Calculated properties

tungsten on the hafnium site near the a-HfO2/1L-WSe2 interface, site in the amorphous HfO2 film, 5.9 Å off interface 1, CN = 7 (O) by HSE06+D3(BJ) (remark: one site in one model; this method missed its lab check; includes rebonding) -> vertical level above valence band of monolayer WSe2 (charge +1 to 0) 1.73 eV, relaxation energy after the vertical transition (charge +1 to 0) 1.14 eV, vertical level above valence band of monolayer WSe2 (charge 0 to +1) -0.39 eV, relaxation energy after the vertical transition (charge 0 to +1) 0.98 eV, mass-weighted displacement ΔQ between the charge states (+1/0) 16.6 amu^½ Å